1. F (space group I4/mmm): HSE06 hybrid DFT calculated energy gap 0.00 eV
2. Sc3PbO (space group Pm-3m): DFT (PBEsol) bulk modulus B 104 GPa
3. TiZrO4 (space group C2/m), +3% uniaxial strain along [001]: PET-OMat-S (machine-learned potential) energy relative to the unstrained structure 5.671 meV atom⁻¹, uniaxial stress (tension positive) 4.365 GPa
4. La2Cu2AlGa5 (space group Amm2), -1.2% uniaxial strain along [001]: HSE06 hybrid DFT calculated energy gap 0.00 eV
5. C10H12N2 (space group Cc), at 1.5 GPa: GLLB-SC calculated energy gap 4.30 eV
6. Ta4MoRuC2N4 (space group Cm), +1.5% biaxial strain in the (001) plane: r2SCAN meta-GGA (remark: doubtful: the cells may differ in a second way, such as a distortion that only some of them made, so their differences needn't come from the stated change) mean atomic volume 11.6 A^3/atom
7. NaInHfF6 (space group P312), +1% biaxial strain in the (10-10) plane: r2SCAN meta-GGA energy relative to the unstrained structure -0.032 meV atom⁻¹, direction-averaged in-plane stress σ_ip (positive for tension) 0.247 GPa
8. Bi2Sn3P6 (space group R3m), on the lattice of Bi2Sn3As6: rSCAN electronic DOS in a window of about ±0.4 eV centered on the Fermi energy 0.224 states/eV per atom
9. RuCo6Ag3 (space group P3m1): HSE06 hybrid DFT electronic DOS in a window of about ±0.2 eV centered on the Fermi energy 0.288 states/eV per atom, near-E_F spin polarization -22.35 %, largest local magnetic moment (spin contribution) 2.250 μB
10. MnCu2 (space group Cmcm): MACE-MPA-0 (machine-learned potential) arithmetic mean of the Voigt and Reuss shear moduli 44.38 GPa, VRH-averaged elastic modulus E 118.8 GPa, largest normal-mode wavenumber at the simulation cell's Brillouin-zone center 225.2 cm^-1, polycrystalline Poisson's ratio ν (Hill average) 0.338, longitudinal sound velocity v_l (polycrystalline) 4.803 km/s, shear sound speed (polycrystalline) 2.377 km/s
11. UCo6Ge6 (space group P6/mmm), +1.6% uniaxial strain along [11-20]: DFT (PBEsol) mean atomic volume 13.2 A^3/atom
12. MnGe3Te4 (space group R-3m): PBEsol+SOC net spin moment 0.62 μ_B/atom